DFT results

r2SCAN+rVV10 predicts that monoclinic AgRb₂S₄Sb in P2₁/c, no. 14 has an electron mass (at 16° from the normal to the bc plane) of 0.46 m_e, an electron mass (along b) of 0.48 m_e and an electron mass (at 16° from c) of 0.58 m_e.

r2SCAN+rVV10 gives MgF2·2H2O in C2/m an electron mass (along b) of 0.51 m_e, an electron mass (at 13° from the normal to the bc plane) of 0.52 m_e and an electron mass (at 13° from c) of 0.53 m_e.

r2SCAN+rVV10 predicts that monoclinic Cl₄Sn in P2₁/c, no. 14 has an electron mass (at 2° from [101]) of 0.77 m_e, an electron mass (along [10−1]) of 0.96 m_e and an electron mass (along b) of 1.0 m_e.

r2SCAN+rVV10 gives triclinic K₄S₁₁Ta₂ in P1̄, no. 2 an electron mass (at 11° from c) of 2.2 m_e, an electron mass (at 11° from [110]) of 4.0 m_e and an electron mass (at 30° from [1−11]) of 10 m_e.

r2SCAN+rVV10 predicts that triclinic C₁₁H₁₇Br₂N₃Zn in P1̄, no. 2 has an electron mass (at 2° from a) of 4.0 m_e.

r2SCAN+U predicts that monoclinic NiO₇P₂ in C2, no. 5 has an electron mass (at 8° from the normal to the bc plane) of 15 m_e and an electron mass (at 8° from c) of 43 m_e.

r2SCAN+U+rVV10 gives orthorhombic Cs₂GaI₆Ti in Immm, no. 71 an electron mass (along a) of 1.4 m_e, an electron mass (along b) of 10 m_e and an electron mass (along c) of 13 m_e.

r2SCAN+rVV10 predicts that trigonal Br₆NaSrY in P3̄1c, no. 163 has an electron mass (in the ab plane) of 1.7 m_e and an electron mass (along c) of 6.9 m_e.

r²SCAN gives orthorhombic Bi₆Cr₂O₁₅ in Ccc2, no. 37 an electron mass (along c) of 2.1 m_e, an electron mass (along b) of 12 m_e and an electron mass (along a) of 16 m_e.

r²SCAN gives LiBi3O4Br2 in Amm2 an electron mass (along b) of 0.34 m_e, an electron mass (along a) of 0.34 m_e and an electron mass (along c) of 5.2 m_e.

r²SCAN predicts that Ba3In2NpO9 in P-3m1 has an electron mass (in the ab plane) of 20 m_e and an electron mass (along c) of 46 m_e.

r2SCAN+rVV10 predicts that NbOIBr2 in C2 has an electron mass (at 13° from c) of 2.9 m_e, an electron mass (along b) of 6.6 m_e and an electron mass (at 13° from the normal to the bc plane) of 13 m_e.